1. YBiGa2O6 (R3): SevenNet-0+D3(BJ) (machine-learned potential) formation energy from the elements -2.2 eV/atom